DFT results

r²SCAN predicts that Rh2O3(II) has a fraction of the phonon thermal conductivity carried by interband tunneling at room temperature (r2SCAN BTE) of 1 %, a r2SCAN Boltzmann-transport lattice thermal conductivity anisotropy (highest/lowest direction) at room temperature of 1.18, a worst-direction phonon thermal conductivity kph at room temperature (Boltzmann transport, r2SCAN) of 43.87 W/(m K), a mean fractional phonon linewidth at room temperature from r²SCAN Boltzmann transport calculations of 0.4 %, a lattice contribution to the thermal conductivity at room temperature, maximized over direction (Boltzmann equation, r2SCAN functional) of 51.84 W/(m K) and a mean free path above which phonons carry half of the heat at room temperature (Boltzmann transport, r²SCAN) of 125.2 nm.